{"compound": "Cr4AgHgSe8", "space_group": "F-43m", "method": "DFT (r2SCAN)", "ρ [g/cc]": 6.132, "nearest-neighbor distance averaged over all atoms [Å]": 2.547, "cell parameter a [Å]": 10.75, "Hg-site bond length averaged over the 4 nearest neighbours [Å]": 2.615}
{"compound": "Ba6NiCu", "space_group": "P-31c", "method": "DFT (r2SCAN)", "near-Fermi-level density of states (DOS, window half-width ≈ 0.4 eV) [states/eV per atom]": 0.939, "shear modulus (VRH average) [GPa]": 6.83, "Young's modulus (Voigt–Reuss–Hill average) [GPa]": 17.14, "elastic stiffness c11 [GPa]": 20.75, "elastic stiffness c12 [GPa]": 6.94, "elastic stiffness c13 [GPa]": 5.78}
{"compound": "TaVSSe3", "space_group": "P3m1", "system": "lattice parameters set to TaSnSSe3 values", "method": "BEEF-vdW", "total magnetic moment per atom [μ_B/atom]": 0.19}
{"compound": "IrRuZnGa", "space_group": "F-43m", "system": "under biaxial strain of +2% in the (110) plane", "method": "CHGNet 0.3.0 (machine-learned potential)", "volume [A^3/atom]": 14.1}
{"compound": "Ba2LaAcO4I2", "space_group": "Amm2", "method": "MACE-MPA-0 (machine-learned potential)", "formation energy [eV atom⁻¹]": -2.94}
{"compound": "CuInSi2O6", "space_group": "R3", "system": "under biaxial strain of +0.5% in the (0001) plane", "method": "DFT (r2SCAN)", "strain energy E_s [meV per atom]": 0.623, "average of the two in-plane principal stresses (tension taken as positive) [GPa]": 2.402}
{"compound": "AgCo4Ni3", "space_group": "P3m1", "system": "-2.25% equibiaxial strain in (0001), other strain components zero", "method": "hybrid DFT (HSE06)", "remark": "doubtful: the run may have ended in a false, metastable or unconverged electronic or spin state", "total magnetic moment per atom [μ_B/atom]": 1.29}
{"compound": "GeBiS", "space_group": "C2/m", "method": "r2SCAN+rVV10", "formation energy [eV atom⁻¹]": -0.18}
{"compound": "MgCd3SSe3", "space_group": "P3m1", "method": "DFT (r2SCAN)", "volume [A^3/atom]": 27.3}
{"compound": "Pb7SSe4Te2", "space_group": "R-3m", "method": "DFT-PBEsol", "calculated band gap E_g [eV]": 0.31}
{"compound": "NbW3S5Te3", "space_group": "P3m1", "method": "LDA+SOC", "near-Fermi-level density of states (DOS, window half-width ≈ 0.4 eV) [states/eV per atom]": 0.301}
{"compound": "BaIrAlO6", "space_group": "P-31c", "method": "N12", "energy per atom referenced to the P312 atomic arrangement [meV per atom]": -0.159}